Ag8SO3 [F-43m, #216] was studied in r2SCAN0+D4 (remark: doubtful: it includes the strain energy of another functional's geometry), where its ΔE_mix vs. Pn-3m Ag2O and Pn-3m Ag2S equals 27.88 meV per atom.
Within DFT (PBEsol), Ag8S3O [F-43m] (remark: doubtful: the cell and its end members may not have kept one structure) is found to have a ΔE_mix vs. Pn-3m Ag2O and Pn-3m Ag2S of 30.75 meV per atom.